Simulation summary

[rev-vdW-DF2] otherwise H-terminated Si(001)-2×1, band of the umbrella of SiH3 bonded to Ge (2 modes per cell) at the reacting site after the step Si2H6(g) → SiH3* + SiH3* (at neighbouring atoms of two dimers in one row (bare Ge and bare Ge)), cell area 2.4 nm² (remark: not checked against measurements; the product may have lower forms): infrared intensity (per cell, field normal to the surface) = 210 km/mol
[r2SCAN+rVV10] amorphous SiO2 with 4.1 OH per nm², band of the bend of OH bonded to Si (mixed with the rock of CH3 bonded to N; the higher in wavenumber of 2 such; 2 modes per cell) at the reacting site before the step O-H* + O-Hf(C5H5)(NMe2)2* → (O)2Hf(C5H5)(NMe2)* + HNMe2 (earlier: HfCp(NMe2)3 binds at O-H and loses NMe2 as HNMe2), 1.5 nm² cell (remark: not checked against measurements; one small patch, and a learned potential made the glass): infrared intensity (per cell, field normal to the surface) = 28 km/mol